First-principles data

orthorhombic NiGe (Pnma), +3.38% shear strain between [001] and [010]
functional: SevenNet-l3i5 (machine-learned potential)
energy relative to the unstrained cell: 2.186 meV/atom
shear stress: 1.519 GPa

Pb6Sn2Se3Te5 (Amm2), under biaxial strain of -1% in the (001) plane
functional: GFN1-xTB (tight binding)
energy relative to the unstrained cell: 4.633 meV/atom
mean in-plane stress, positive in tension: -2.686 GPa

In2Si2O7 (C2/m), +2.25% biaxial strain in the (100) plane
functional: PBE+D3(BJ)
energy relative to the unstrained cell: 7.640 meV/atom
mean in-plane stress, positive in tension: 4.365 GPa

In3Te2S (P-3m1), +1.5% biaxial strain parallel to (0001), zero out-of-plane strain
functional: MACE-MPA-0 (machine-learned potential)
energy relative to the unstrained cell: 3.232 meV/atom
mean in-plane stress, positive in tension: 1.184 GPa

Cd2STe (P3m1), under biaxial strain of +1.5% in the (0001) plane
functional: Stillinger-Weber (force field)
energy relative to the unstrained cell: 3.827 meV/atom
mean in-plane stress, positive in tension: 1.402 GPa

Fe3CoPt4 (C2/m), +0.5% [001] uniaxial strain
functional: EAM (force field)
energy relative to the unstrained cell: 0.164 meV/atom
uniaxial stress, positive in tension: 0.807 GPa

SnGeO4, sheet, +1.6% uniaxial strain along a shortest lattice vector
functional: PBE+D3(BJ)
energy relative to the unstrained cell: 2.496 meV/atom
uniaxial stress, positive in tension: 1.780 N/m

TaVO5 (P21/m), +3% biaxial strain parallel to (010), zero out-of-plane strain
functional: PET-OMat-S (machine-learned potential)
energy relative to the unstrained cell: 20.92 meV/atom
mean in-plane stress, positive in tension: 7.526 GPa

tetragonal CaTiO3 (I4/mcm), -1% [110] uniaxial strain
functional: rigid-ion Morse (force field)
energy relative to the unstrained cell: 0.783 meV/atom
uniaxial stress, positive in tension: -2.235 GPa

In5N2As3 (C2), -1% biaxial strain in the (001) plane
functional: LAK
energy relative to the unstrained cell: 2.156 meV/atom
mean in-plane stress, positive in tension: -1.275 GPa

Fe2Co3Ni3 (Fmmm), -3% uniaxial strain along [010]
functional: EAM (force field)
energy relative to the unstrained cell: 1.725 meV/atom
uniaxial stress, positive in tension: -1.424 GPa

TiMoAl6 (P4/mmm), +2% [001] uniaxial strain
functional: r²SCAN
remark: doubtful: it includes the strain energy of another functional's geometry
energy relative to the unstrained cell: 8.000 meV/atom

ZrS2 (P-3m1), under biaxial strain of -2.25% in the (0001) plane
functional: PBE+D3(BJ)
energy relative to the unstrained cell: 11.85 meV/atom
mean in-plane stress, positive in tension: -3.933 GPa

CaZnFe4O8 (R3m), -3% [1-100] uniaxial strain
functional: rigid-ion Morse (force field)
energy relative to the unstrained cell: 5.694 meV/atom
uniaxial stress, positive in tension: -5.400 GPa

GeSiN2O (Cc), under biaxial strain of -1.5% in the (001) plane
functional: PET-OMAD-S (machine-learned potential)
energy relative to the unstrained cell: 4.005 meV/atom
mean in-plane stress, positive in tension: -3.124 GPa

TbNi4Si (Cmmm), under biaxial strain of -1% in the (001) plane
functional: PET-OMat-S (machine-learned potential)
energy relative to the unstrained cell: 2.199 meV/atom
mean in-plane stress, positive in tension: -2.671 GPa

SiGe (Cm), under biaxial strain of -1.6% in the (010) plane
functional: Tersoff (force field)
energy relative to the unstrained cell: 6.543 meV/atom
mean in-plane stress, positive in tension: -3.166 GPa

NbSSe, two-dimensional (2D) nanosheet, uniaxial strain of +1.5% in the sheet plane, transverse to the shortest primitive vector
functional: PET-MAD-S 1.6 (machine-learned potential)
energy relative to the unstrained cell: 1.411 meV/atom
uniaxial stress, positive in tension: 0.867 N/m

ZnTe (P63mc), uniaxially strained by +1% along [0001], zero transverse strain
functional: GGA-PBEsol
energy relative to the unstrained cell: 0.586 meV/atom
uniaxial stress, positive in tension: 0.963 GPa

Cd4S3Se (Amm2), +1.5% [010] uniaxial strain
functional: Stillinger-Weber (force field)
energy relative to the unstrained cell: 1.651 meV/atom
uniaxial stress, positive in tension: 1.403 GPa

ZrTi6N7 (C2/m), under biaxial strain of -0.75% in the (001) plane
functional: SevenNet-l3i5 (machine-learned potential)
energy relative to the unstrained cell: 1.854 meV/atom
mean in-plane stress, positive in tension: -3.962 GPa

triclinic NiV2O6, +2% [001] uniaxial strain
functional: PET-OMat-S (machine-learned potential)
energy relative to the unstrained cell: 1.853 meV/atom
uniaxial stress, positive in tension: 2.503 GPa

InGa3P4 (Cm), under biaxial strain of +3.6% in the (100) plane
functional: GFN1-xTB (tight binding)
energy relative to the unstrained cell: 25.54 meV/atom
mean in-plane stress, positive in tension: 4.656 GPa

GeSi2 (I-4m2), under biaxial strain of -1% in the (001) plane
functional: MACE-MPA-0 (machine-learned potential)
energy relative to the unstrained cell: 1.610 meV/atom
mean in-plane stress, positive in tension: -1.209 GPa